Calculated properties

MnCoKAs₂ (I4̄m2); DFT-LDA; net spin moment: 0.29 μB/atom
NaCsCl₂(112̄0) (R3̄m), 8.9 Å slab; SCAN; VBM depth below vacuum: 6.19 eV